Calculations on RbS$_2$Tb (#166) (at 300 K) with r2SCAN+rVV10 yield a phonon frequency below which 50% of the heat is carried for a grain size of 100 nm of 65 1/cm and a phonon frequency below which 90% of the heat is carried for a grain size of 100 nm of 118 1/cm.
With HSE06 + SOC, we obtain for holes in CsI (Fm-3m) a 900 K Seebeck coefficient when doped to 1e+18 carriers per cubic centimeter of 811 μV/K, a 900 K Seebeck coefficient when doped to 1e+19 carriers per cubic centimeter of 612 μV/K, a 900 K Seebeck coefficient when doped to 1e+20 carriers per cubic centimeter of 414 μV/K and a 900 K Seebeck coefficient when doped to 1e+21 carriers per cubic centimeter of 218 μV/K.